Simulation summary

The band of the antisymmetric Ge-H stretch of GeH3 bonded to Ge (2 modes per cell) at the reacting site after the step GeH4(g) → GeH3* + H* (at the two atoms of one dimer (bare Ge and bare Ge)) on otherwise H-passivated Si(001)-(2×1) surface (A_cell = 2.4 nm²) was studied in GGA-PBEsol (remark: not checked against measurements; the product may have lower forms; rough, from few k-points), where its total in-plane IR intensity per cell (both components added) equals 230 km/mol.

Within GGA-PBEsol, the band of the symmetric N-C stretch of CH3 bonded to N (mixed with the rock of CH3 bonded to N; 2 modes per cell) at the reacting site after the step N-H* + SiMe2(NMe2)2 → N-SiMe(NMe2)2* + CH4 on β-Si3N4(0001) with NH2 and NH coverages of 6.0 and 6.0 nm⁻² (A_cell = 1.5 nm²) (remark: not checked against measurements; the product may have lower forms; rough, from few k-points) is found to have a total in-plane IR intensity per cell (both components added) of 210 km/mol.